At the EAM (force field) level, TiMoCoAl [Pmmm, orthorhombic] (biaxial ε∥ = +3%, (010) plane) (remark: doubtful: it relaxed to a cell whose proportions differ from the given one's by over 8%; without LO-TO splitting) shows a highest phonon wavenumber at q = 0 (without LO–TO splitting) of 295 1/cm.

At the DFT (PBEsol) level, CoBi2O6 [P42/mnm, tetragonal] (in the CoSb2O6 lattice) shows an average nearest-neighbor distance ⟨dNN⟩ of 1.896 Å and a Bi-site bond length averaged over the 6 nearest neighbours of 2.116 Å.